DFT results

At the DFT-PBEsol level, neutral antisite magnesium on the indium sublattice in In₄Pd₄Mg₅ (space group P-1) (supercell size: 26 atoms) (remark: doubtful) shows a DOS near E_F (about ±0.4 eV) of 0.273 states/eV per atom. According to DFT-r2SCAN, a neutral boron interstitial in Sn₄AuPd₃Ba₂ (space group P-4m2) (supercell size: 30 atoms) has a DOS near E_F (about ±0.4 eV) of 0.475 states/eV per atom. According to HSE12s, a neutral arsenic vacancy defect (site 2 of 3) in Cu₃MgBa₂As₄ (space group P-4m2) (supercell size: 30 atoms) has a DOS near E_F (about ±0.4 eV) of 0.127 states/eV per atom. According to DFT-PBEsol, a copper dopant on a platinum site (site 1 of 4) in Pt₇Rh₄Ru (space group P-3m1) (doped with 3.57% copper) has a DOS near E_F (about ±0.4 eV) of 1.459 states/eV per atom. According to r2SCAN+SOC, a neutral titanium vacancy defect in AlRh₂Ti (space group I4/mmm) (supercell size: 32 atoms) has a DOS near E_F (about ±0.4 eV) of 0.386 states/eV per atom. According to DFT-r2SCAN, Cr substituting for V in VPt9Pd2 (space group P4/mmm) (1 in 4) has a DOS near E_F (about ±0.4 eV) of 1.216 states/eV per atom, a spin polarisation near the Fermi level of 15.09 % and a largest on-site spin moment of 3.189 μ_B. At the DFT-PBEsol level, Ni substituting for Bi in Bi2CuO4 (space group P4/ncc) (1 in 8) (remark: not the ground state) shows a DOS near E_F (about ±0.4 eV) of 0.268 states/eV per atom and a largest on-site spin moment of 1.395 μ_B. At the DFT-HSE06 level, neutral antisite copper on the gold sublattice (10-fold site) in SnCu₂Au₂ (space group I4mm) (supercell size: 25 atoms) shows a DOS near E_F (about ±0.4 eV) of 0.248 states/eV per atom. At the DFT-PBEsol level, P substituting for O (next to 1 Ru) in layered perovskite Sr2RuO4 (space group I4/mmm) (1 in 20) shows a DOS near E_F (about ±0.4 eV) of 0.570 states/eV per atom. At the vdW-DF-cx level, ordered PtSe₁.₅Te₀.₅ (space group P3m1) shows a DOS near E_F (about ±0.4 eV) of 0.314 states/eV per atom. At the BEEF-vdW level, RuSn2 (space group I4/mcm) shows a DOS near E_F (about ±0.4 eV) of 0.661 states/eV per atom. At the TM level, AlTa₄C₃ MAX phase shows a DOS near E_F (about ±0.4 eV) of 0.311 states/eV per atom. According to DFT-r2SCAN, Ag₂Au₃Ba₃ (space group P2₁/m) has a DOS near E_F (about ±0.4 eV) of 0.438 states/eV per atom. At the TM level, Hf3VS8 (space group P2/m) shows a DOS near E_F (about ±0.4 eV) of 0.258 states/eV per atom, a spin polarisation near the Fermi level of 75.12 % and a largest on-site spin moment of 1.123 μ_B. According to DFT-HSE06, InHf₃N (space group Cmcm) has a DOS near E_F (about ±0.4 eV) of 0.377 states/eV per atom. At the DFT-PBEsol level, NiRu₄Ge₅ (space group C2/m) shows a DOS near E_F (about ±0.4 eV) of 0.542 states/eV per atom.